Computed values

At the RPA, on RPBE's structures level, the (111) surface of IrCu in Fd-3m (sites: 1) shows an adsorption energy of H2O in the RPA of -0.52 eV, an adsorption energy of NH3 in the RPA of -1.12 eV and an adsorption energy of H2O less that of NH3 in the RPA of 0.60 eV.

According to the study of adsorption in the RPA (on RPBE's orbitals and r²SCAN's structures), the (011) face of TcLiO4 in No. 63 (sites: 1) has an adsorption energy of H2O in the RPA of -0.65 eV.